We ran DFT-PBEsol on a neutral Al vacancy (next to 4 Al and 10 Mo) in Mo4Al3 (I4/mmm) (35-atom cell) and found that its density of states within about 0.4 eV of the Fermi level is 0.584 states/eV per atom.